Simulation summary

At the r2SCAN+rVV10 level, SnGd2S2I4 (C2/m, No. 12) shows a density ρ of 5.44 g/cc and an atomization energy per atom of 4.07 eV/atom.
At the r2SCAN, of the electrons alone, at long wavelengths level, α-germanium monotelluride shows a double refraction of 0.811 and a n of 6.120. Experiment gives it a refractive index of 6.